- amorphous Si3N4 with 4.3×10¹⁴ cm⁻² NH2 and 4.3×10¹⁴ cm⁻² NH, reaction Ru(tmm)(CO)3 → Ru(tmm)(CO)2* + CO (Ru(tmm)(CO)3 = tricarbonyl(trimethylenemethane)ruthenium) at a full inhibitor layer of CF3COOH (bound by CF3COOH + NH2* → C2O2F3* + NH3; 3.4 per nm²), 1.16 nm² periodic slab, gas held at 10 Pa: transition-state theory on optB88-vdW//r2SCAN+rVV10 (remark: not checked against measurements; its edge-sharing tetrahedra may be unusually reactive; one patch of a glass that a learned potential made; the slab has a lower form; with estimated vibrations) log10 of the first-order rate constant for reaction of the adsorbed species, in s⁻¹, at 250 °C -7.5
- m-HfO2, O_i–Si_Hf, charge -1, spin 1/2, about C1 symmetry, nucleus: O with 1 O at 1.98 Å and 3 Hf at 2.14 to 2.16 Å, with the most spin: PBEsol on HSE06 geometries (remark: this charge is never the stable one) isotropic part of the ¹⁷O hyperfine tensor -41.1 MHz, anisotropic part b of the ¹⁷O hyperfine interaction (A∥ = a_iso + 2b) -66.1 MHz, ¹⁷O quadrupole coupling constant -4.97 MHz, N↑ − N↓ in the atom's Voronoi cell 0.412 electrons
- vapor-phase ligand metathesis of ScCl3 with BH3 giving ScHCl2 and BH2Cl: ωB97M-V//ωB97X-D3(BJ) (remark: not checked against measurements) heat of reaction ΔH at 298 K 115.5 kJ mol⁻¹, ΔG of reaction at 100 °C and 1 bar 105.7 kJ mol⁻¹, ΔG of reaction at 200 °C and 1 bar 102.7 kJ mol⁻¹, ΔG of reaction at 300 °C and 1 bar 99.5 kJ mol⁻¹, ΔG of reaction at 400 °C and 1 bar 96.2 kJ mol⁻¹
- gaseous RuH(OB(OSiH3)2)(chd)(CO)2, chd: 1,3-cyclohexadiene: ωB97X-D3(BJ) (remark: a species has a lower, rearranged form) μ 5.64 D
- GaN(10-10) with Ga-NH2 and N-H surface groups, one on each top Ga and N atom, reaction N-H* + MoO2Cl2 → N-MoO2Cl* + HCl (first ligand exchange), slab model with a 0.99 nm² lateral cell: r2SCAN+rVV10 (remark: this method missed its lab check on barriers; a higher saddle may lie on the way) activation barrier relative to the adsorbed state 0.67 eV, apparent activation energy (TS relative to the separated reactants) -1.07 eV, reverse barrier from the adsorbed products 0.65 eV, max(Ej − Ei) over all states i and later states j of the reaction path, including the desorbed state 1.56 eV
- vitreous Al2SiO5, reaction Si-O + H2O → Si-OH + H-O of one molecule with one Si-O bond, for cleavage of an individual 1.61 Å Si–O bond chosen for a low-lying transition state, target Si bearing 4 O, departing O shared by 1 Si and 1 Al, bridging angle 122°: r2SCAN+rVV10 (remark: this method missed its lab check on reaction energies; a learned potential made the glass; other bonds change too; the search is unsure in glasses with a metal; the attacked bond doesn't fully break) G(products) − G(reactants) at 25 °C with each gas at 1 bar 0.03 eV, G(products) − G(reactants) at 400 °C with each gas at 1 bar 0.67 eV, G(products) − G(reactants) at 900 °C with each gas at 1 bar 1.48 eV
- amorphous InGaZnO_x (In/Ga/Zn molar ratio 5/1/3), O atom (bonded to 3 In and 1 Zn; 3.26 Å from the defect) at an O vacancy (charge +2; the missing O was bonded to 2 In and 2 Zn; nearest metals In at 2.4 Å, Zn at 2.5 Å, Zn at 2.5 Å, In at 2.7 Å and Zn at 3.0 Å): LAK on r2SCAN geometries (remark: such values missed their lab check; a learned potential made the glass) ¹⁷O quadrupole coupling constant (C_Q) 2.07 MHz
- Cr–Cs pair (neutral atoms, isolated), lowest electronic state found, relative to the separated-atom limit: scalar-relativistic LDA (remark: not checked against measurements) pair interaction energy at an interatomic distance of 1.3 Å 48.05 eV, pair interaction energy at an interatomic distance of 1.4 Å 31.82 eV, pair interaction energy at an interatomic distance of 1.5 Å 21.11 eV, pair interaction energy at an interatomic distance of 1.6 Å 13.98 eV, pair interaction energy at an interatomic distance of 1.8 Å 6.146 eV, pair interaction energy at an interatomic distance of 2 Å 2.407 eV
- amorphous InGaZnO_x (In/Ga/Zn molar ratio 1/3/2), O atom (of a hydroxyl; neighbours Ga at 1.83 Å (which has 4 O), Zn at 2.19 Å (3 O); H at 0.979 Å; 0.98 Å from the defect) at interstitial H (charge -1; as a hydroxyl; nearest metals Ga at 2.3 Å, Zn at 2.5 Å, Ga at 2.8 Å, Zn at 2.8 Å and Ga at 2.9 Å): r2SCAN (remark: such values missed their lab check; a learned potential made the glass; metals trap two of the electrons, and in HSE06 such forms are almost never as stable as charge +1) ¹⁷O quadrupole coupling constant (C_Q) -5.88 MHz, asymmetry parameter η of the electric field gradient tensor 0.79
- pristine CoSi2(111) terminated by a complete Si–Co–Si triple layer, surface Si atom (bonded to 3 Co and 3 Si, and to C of the adsorbate; level with the adsorbate-free surface's top heavy atom; one of 2 alike) beside reacted AlEt3 (split into C2H5Al (on Co and Si) and 2 × C2H5 (on Si)), adsorbate coverage of 0.91 per nm²: PBEsol ΔSCF on r2SCAN+rVV10 geometries (remark: its lab check passed, but had no case like this; other products may be lower) Si 2p3/2 binding energy (referenced to the Fermi level, calibrated to one measured line) 99.25 eV, Si 2p3/2 CLS relative to the substrate component -0.33 eV
- the gas-phase dissociative ionization e⁻ + AlMe(NEtMe) → AlMe⁺ + NEtMe + 2 e⁻: ωB97M-V//ωB97X-D3(BJ) (remark: not checked against measurements) thermodynamic energy threshold E_thr at 0 K 9.91 eV
- amorphous InGaZnO_x (In/Ga/Zn molar ratio 2/1/1), In atom (with a share of the trapped electrons; neighbours O at 2.04, 2.15, 2.28 and 2.29 Å; nearest metal In at 2.78 Å; 2.05 Å from the defect) at an O vacancy holding one H (charge -1; as H on metal; the missing O was bonded to 3 In and 1 Zn; nearest metals In at 2.0 Å, In at 2.1 Å, Zn at 2.3 Å, In at 2.5 Å and Zn at 3.3 Å): LAK ΔSCF on r2SCAN geometries (remark: not checked against measurements; a learned potential made the glass; it may ionize in a larger cell; metals trap two of the electrons, and in HSE06 such forms are almost never as stable as charge +1; includes a lasting rearrangement of the glass; without the cell's charged background, about 0.2 eV higher per unit of positive charge) In 3d core-level binding energy shift relative to the In average in the defect-free film -0.47 eV
- dissociation of CH3Br* into CH3* and Br* on Si-terminated hexagonal MoSi2(10-11): r2SCAN+rVV10//rev-vdW-DF2 (remark: the same calculation in rev-vdW-DF2 missed its lab check) activation barrier relative to the adsorbed reactant 0.81 eV, ETS − E(gas-phase reactant) 0.39 eV
- HfO2 (polar orthorhombic Pca2₁) doped with Mg on 3.12% of the cation sublattice and charge-balanced by vacancies on 1.56% of O sites, ε_biax = -1%, (111) film, one Hf31MgO63 SQS, monodomain, axes: 1 long, 3 along P (P = 0 in fluorite): r2SCAN (remark: not checked against measurements) d33,f (clamped film, out-of-plane) -2.33 pm/V
- Si dangling bond (backed by three Si) near the interface of HfO2/SiO2 on Si(001) (model 2), 0.6 Å into the Si from interface 1, the upper (001) face of Si against SiO2, total charge 0, reaction: Si• + H2 → Si-H + H: LC-ωPBE (remark: one path at one site in one model; the products have a lower arrangement; the same calculation in HSE06 missed its lab check) energy of the transition state relative to the final state 0.11 eV, energy change of the reaction (products minus reactants) 0.96 eV
- layered hexagonal ZnO alloyed with Mg (66.7% of the cation sublattice), flat layers imposed, +2% biaxial strain relative to the wurtzite phase's (0001) plane, one Mg32Zn16O48 SQS cell: LDA (remark: the same calculation in HSE06 missed its lab check) theoretical band-gap energy (counting any defect levels) 2.4 eV
- Ni2CaP2 [I4/mmm, no. 139]: PBEsol (remark: not checked against measurements) G/A (ballistic) across (001) 0.684 ×10¹⁵ S/m², G/A (ballistic) across (100) 0.575 ×10¹⁵ S/m², G/A (ballistic) across (110) 0.575 ×10¹⁵ S/m², G/A (ballistic) across (101) 0.600 ×10¹⁵ S/m², G/A (ballistic) across (111) 0.580 ×10¹⁵ S/m², ⟨G/A⟩ in the ballistic limit, averaged over all plane normals 0.622 ×10¹⁵ S/m²
- the gas-phase reaction BiH2(NHtBu) → BiH2 + NHtBu: PBE0-D3(BJ) (remark: not checked against measurements) DH_298 (bond dissociation enthalpy) 183.3 kJ mol⁻¹, reaction entropy change at 298 K, 1 bar 173 J/(mol K)
- SiN(CH3)2_ad → N(CH3)2_ad + Si_ad on Si-terminated Mo3Si (110): rev-vdW-DF2 (remark: not checked against measurements) ΔE_rxn (species adsorbed separately) -0.09 eV
- an N dangling bond (backed by two Si) near the interface of nitrided SiO2 on Si0.75Ge0.25(110) strained to Si, 0.3 Å into the amorphous SiO2 from interface 2, total charge +1, reaction: N-H + H in a bond of the channel → bare N + H2: r2SCAN (remark: one path at one site in one model; a route with other bond changes is lower; only H's modes are counted; not checked against measurements) zero-point energy correction to the forward activation energy, with hydrogen -0.114 eV, ΔZPE of the forward barrier for D -0.081 eV, ZPE correction to the reverse activation energy (H) 0.010 eV, zero-point contribution to the barrier of the back reaction with deuterium 0.007 eV, zero-point energy contribution to ΔE of reaction, with hydrogen -0.124 eV, ΔZPE of reaction for D -0.088 eV
- ZrO2 (polar orthorhombic Pca2₁) doped with Sr on 3.12% of the cation sublattice and charge-balanced by vacancies on 1.56% of O sites, coherent with the (111) plane of the polar phase at -3% biaxial strain, in its own most stable orientation, one SQS supercell (Zr31SrO63): HSE06 on r2SCAN+rVV10 geometries (remark: not checked against measurements) theoretical band-gap energy (counting any defect levels) 5.1 eV
- gaseous SiBr⁻, triplet, anion of: bromosilylidyne radical: ωB97X-D3(BJ) Hirshfeld charge of the silicon atom -0.59 e, Hirshfeld charge of the bromine atom -0.41 e, net Hirshfeld spin population at the Si site 1.83, net Hirshfeld spin population at the Br site 0.17
- amorphous InGaZnO_x (In/Ga/Zn molar ratio 5/1/6), In atom (bonded to 5 O; to 6 O without the defect; 2.46 Å from the defect) at an O vacancy (charge +2; the missing O was bonded to 3 In and 1 Zn; nearest metals In at 2.4 Å, In at 2.5 Å, Zn at 2.7 Å, In at 2.9 Å and Zn at 3.1 Å): HSE06 on r2SCAN geometries (remark: such values missed their lab check, which had only other elements; a learned potential made the glass) ¹¹⁵In C_Q -343 MHz
- CH3C(CH)NC(CH3)NC(CH2)CH2(ads) → CH3C(C)NC(CH3)NC(CH2)CH2(ads) + H(ads) on the Cu(111) surface: optB88-vdW//rev-vdW-DF2 (remark: not checked against measurements) ΔE_rxn (species adsorbed separately) 1.08 eV
- amorphous In-Ga-Zn oxide (In:Ga:Zn = 4:2:3), In atom (bonded to 6 O; 3.81 Å from the defect) at an O vacancy holding one H (charge +1; as H on metal; the missing O was bonded to 2 In and 2 Ga; nearest metals Ga at 1.8 Å, Ga at 2.1 Å, In at 2.5 Å, In at 2.5 Å and Zn at 3.2 Å): r2SCAN (remark: not checked against measurements; a learned potential made the glass; without the cell's charged background, about 0.2 eV higher per unit of positive charge; with the core hole its sign may differ) In 1s binding energy shift in the initial-state approximation, relative to the In mean in the pristine film -0.04 eV, ΔEB(In 1s, initial state) with respect to the same site in the defect-free cell 0.07 eV
- cyclo[CCCHCHCHCH]* → cyclo[CCCCHCHCH]* + H* on Ir(111): harmonic transition-state theory on r2SCAN+rVV10//rev-vdW-DF2 (remark: the same calculation in rev-vdW-DF2 missed its lab check on barriers) log10 of the forward rate constant in s⁻¹ at 200 °C 2.7, log10 of the forward rate constant in s⁻¹ at 300 °C 4.4, log10 of the forward rate constant in s⁻¹ at 400 °C 5.7, log10 of the reverse rate constant in s⁻¹ at 300 °C, per site at unit coverages 8.6
- heavily doped InGaZnO4 (R3m) in which 3.1×10²¹ calcium atoms per cm³ replace 25% of the zinc atoms, Ga/Zn layer-ordered crystal, periodic neutral dopants, pristine r2SCAN cell, no SOC: r2SCAN (remark: the same calculation in HSE06 missed its lab check) theoretical change in Eg with doping (host-like valence edge to host-like conduction edge) 0.410 eV
- monoclinic (P21/c) HfO2 with Zr on 50% of the cation sites, with the dopants filling adjacent cation planes in turn, normal to the polar phase's b axis, stress-free, Hf16Zr16O64 cell: PBEsol (remark: not checked against measurements) orientationally averaged ε∞ 5.13
- reduced-density amorphous InGaZnO4 (ρ = 5.24 g cm⁻³), O atom (bonded to 2 In and 2 Zn; 3.53 Å from the defect) at interstitial H (charge +1; as a hydroxyl; nearest metals Zn at 2.6 Å, Zn at 2.6 Å, In at 2.8 Å, In at 2.9 Å and Ga at 3.2 Å): r2SCAN (remark: not checked against measurements; a learned potential made the glass; without the cell's charged background, about 0.2 eV higher per unit of positive charge; with the core hole its sign may differ) O 1s binding energy shift in the initial-state approximation, relative to the O mean in the pristine film 0.17 eV, ΔEB(O 1s, initial state) with respect to the same site in the defect-free cell 0.04 eV
- amorphous InGaZnO_x (In/Ga/Zn molar ratio 2/1/3), Ga atom (with a share of the trapped electrons; neighbours O at 1.88, 1.94, 1.95 and 2.14 Å; nearest metal In at 2.80 Å; 1.66 Å from the defect) at an O vacancy (charge 0; the missing O was bonded to 1 In, 1 Ga and 2 Zn; nearest metals Ga at 1.7 Å, In at 1.9 Å, Zn at 2.0 Å, Zn at 2.6 Å and Ga at 2.8 Å): LAK on r2SCAN geometries (remark: such values missed their lab check; a learned potential made the glass; it may ionize in a larger cell) ⁷¹Ga quadrupolar coupling constant C_Q -12.3 MHz, asymmetry parameter η of the electric field gradient tensor 0.38
- perovskite SrTiO3/BaZrO3 (110) superlattice, 3 and 1 cation planes in turn, stress-free, space group Pmc21: r2SCAN+rVV10 (remark: not checked against measurements) average Sr bond length 2.767 Å, shortest bond distance involving strontium 2.577 Å, effective coordination number of Sr 11.1, maximum Sr displacement from the ideal position 0.18 Å, average Ba bond length 2.845 Å, shortest bond distance involving barium 2.749 Å
- a-Al2O3 slab with 7.2 surface OH per nm², reaction O-H* + ZnEt2 → O-ZnEt* + C2H6 (ZnEt2 = diethylzinc), 1.11 nm² periodic slab, gas held at 10 Pa: transition-state theory on HSE06-D3(BJ)//r2SCAN+rVV10 (remark: r2SCAN+rVV10 missed its lab check on sticking probabilities; one patch of a glass that a learned potential made; the slab has a lower form) Arrhenius Ea of the reaction from the adsorbed state at 250 °C 0.42 eV, log10 of the first-order rate constant for reaction of the adsorbed species, in s⁻¹, at 250 °C 8.0, log10 of the backward rate constant (s⁻¹) at 250 °C -3.4, log10 of the reactive sticking coefficient at 250 °C -0.1